DFT results

Task: estimate the DFT (PBEsol) result for InGa2Al2P5 [R3m, rhombohedral] (cell parameters taken from InGa2Al2As5).
Answer: electron effective mass 0.08 electron masses

Q: What does DFT (PBE) give for ScGaSi2O7 [C2, monoclinic]?
A: The electron effective mass is 0.61 electron masses.

Q: What does DFT-LDA give for vacancy-ordered double perovskite Cs2SnCl6 [Fm-3m]?
A: The electron effective mass is 0.43 electron masses.

Q: What does DFT-LDA give for Sn4S5Se3 [Cm, monoclinic] (Cm ordered phase, 33% dissimilar pairs) (remark: doubtful)?
A: The electron effective mass is 0.29 electron masses.

Q: What does DFT (PBE) give for CsInP2S6 [Imm2, orthorhombic]?
A: The electron effective mass is 0.78 electron masses.

Task: estimate the mBJ result for HfSnSiGeO8 [I-4m2, tetragonal].
Answer: electron effective mass 0.49 electron masses

Task: estimate the DFT (PBE) result for Zn5S4Se [R3m].
Answer: electron effective mass 0.15 electron masses

Task: estimate the WC result for KLi2BN2 [I4/mmm, tetragonal].
Answer: electron effective mass 0.49 electron masses

Q: What does DFT (PBE) give for MgScGaO4 [R3m, rhombohedral] (uniaxially strained by +3% along [0001])?
A: The electron effective mass is 0.41 electron masses.

Task: estimate the r2SCAN meta-GGA result for a two-dimensional (2D) nanosheet of Pt4SeS7.
Answer: electron effective mass 0.91 electron masses

Task: estimate the DFT (PBE) result for lithium selenate [Cmcm, orthorhombic].
Answer: electron effective mass 0.75 electron masses

Task: estimate the DFT (PBE) result for Ga2AlN3 [P3m1] (+1.5% biaxial strain in the (0001) plane, other dimensions held).
Answer: electron effective mass 0.20 electron masses